1. Pb₂Sn₂TeSSe₂ (space group P4/mmm), +0.75% biaxial strain in the (100) plane: DFT (PBEsol) volume per atom 28.3 Å3/atom
2. BaPbTiSnO₆ (space group P4₂/mmc): RPBE (remark: doubtful) harmonic average of the effective mass of holes over crystal directions 1.624 m_0